We ran HSE06-D3(BJ)//r2SCAN+rVV10 on the reaction [C4H10O2Si]H* + MoO2Cl2 → [C4H10O2Si]MoO2Cl* + HCl at a full inhibitor layer of butyltrihydroxysilane (bound by Si(nBu)(OH)3 + H* → SiC4H11O2* + H2O; 2.8 per nm²) on amorphous SiO2 film surface with an areal OH density of 4.1/nm² (1.45 nm² cell) (remark: not checked against measurements; one patch of a glass that a learned potential made; the slab has a lower form) and found that its transition-state energy relative to the separated reactants is -0.21 eV, its barrier height measured from the adsorbed state is 0.78 eV, its energy change of reaction from isolated reactants to adsorbed products is -0.39 eV and its E(separated products) − E(separated reactants) is -0.19 eV. When the reaction [C4H9S]* + AlMe3 → Me* + [C4H9S]AlMe2* (AlMe3 = trimethylaluminium) at a full inhibitor layer of butanethiol (bound by BuSH → C4H9S* + ½ H2; 5.7 per nm²), less one molecule per cell, on bare Ru(0001) surface (1.57 nm² cell) is calculated with rev-vdW-DF2//r2SCAN+rVV10 (remark: not checked against measurements; the top may be a constrained point on the way into the layer), the transition-state energy relative to the separated reactants is -0.04 eV. When the reaction Hf(NEtMe)4 → C12H31HfN4* + H* (by C-H scission; Hf(NEtMe)4 = tetrakis(ethylmethylamido)hafnium) at a full inhibitor layer of aniline (bound by aniline → C6H6N* + ½ H2; 2.0 per nm²), less one molecule per cell, on bare W(110) (1.48 nm² cell) is calculated with rev-vdW-DF2//r2SCAN+rVV10 (remark: not checked against measurements; an unconfirmed saddle), the transition-state energy relative to the separated reactants is -1.26 eV, the barrier height measured from the adsorbed state is 0.30 eV and the change in transition-state energy due to the inhibitor (inhibited − uninhibited, most favorable site on each) is 1.57 eV. When the reaction MoF6 → MoF5* + F* (dissociative adsorption) on bare α-Al2O3 surface with (0001) orientation (1.37 nm² cell) is calculated with r2SCAN+rVV10 (remark: this method missed its lab check on barriers; a barrierless path may exist; a lower path may exist; the path was followed in a higher electronic state; the saddle covers only part of the step; the saddle may be that of another motion), the transition-state energy relative to the separated reactants is -0.68 eV.